First-principles data

When the reactant complex of the gas-phase oxidative addition Rh(Me-amd)(CO)2 + N2H4 → Rh(Me-amd)(NH2)2(CO)2 (singlet; Me-amd: N,N'-dimethylacetamidinate) is calculated with ωB97X-D3(BJ), the internuclear distance R(N-N) of the bond that undergoes scission is 1.44 Å, the Mayer index for the N–N bond that undergoes scission is 1.08, the bond distance d_Rh–N of the shorter bond created by the reaction is 2.12 Å, the Mayer bond order of the shorter Rh-N bond formed in the reaction is 0.45, the r(Rh–N) for the longer of the bonds formed in the reaction is 3.01 Å and the MBO of the longer Rh–N bond formed by the reaction is 0.03.

When the gas-phase oxidative addition Pt(CH3)2(CO)2 + N2H4 → Pt(CH3)2(NH2)2(CO)2 is calculated with ωB97X-D3(BJ), the r(N···N) in the product, broken bond is 2.79 Å, the N–N Mayer bond order in the product (cleaved bond) is 0.00, the interatomic distance of the shorter new Pt-N bond in the product is 2.02 Å, the product-state Mayer bond order of the shorter Pt-N bond formed is 0.92, the length of the longer newly formed Pt–N bond in the product is 2.11 Å and the product-state Mayer bond order of the longer Pt-N bond formed is 0.69.